First-principles data

r²SCAN predicts that a Ga atom (with a share of the trapped electrons; neighbours O at 1.87, 1.91 and 1.91 Å; nearest metal In at 2.88 Å; 1.59 Å from the defect) at an O vacancy (charge 0; the missing O was bonded to 2 In, 1 Ga and 1 Zn; nearest metals Ga at 1.6 Å, In at 1.9 Å, Zn at 2.0 Å, In at 2.3 Å and In at 3.6 Å) in amorphous InGaZnO4 (cooled at 270 K/ps) (remark: such values missed their lab check; a learned potential made the glass) has a quadrupole coupling C_Q of ⁷¹Ga of 13.9 MHz and a field-gradient asymmetry η of 0.59.